Calculated properties

NaMg₂InSe₄ (space group #121)
functional: r2SCAN meta-GGA
heat of formation: -1.22 eV/atom